DFT results

| compound | space group | functional | PBEsol refractive index | PBEsol-calculated refractive-index anisotropy Δn |
|---|---|---|---|---|
| sulvanite Cu3NbSe4 | P-43m | PBEsol, on the structure from HSEsol, of the electrons alone, at long wavelengths | 2.732 | 0.000 |
| Sr3Al2As4 | C2/c | PBEsol, on the structure from r2SCANh, of the electrons alone, at long wavelengths | 3.082 | 0.154 |
| Y2Pt2O7 | Fd-3m | PBEsol, on the structure from HSE06, of the electrons alone, at long wavelengths | 2.625 | 0.000 |
| NaAlTe2 | I4/mcm | PBEsol, on the structure from B3LYP, of the electrons alone, at long wavelengths | 2.649 | 0.290 |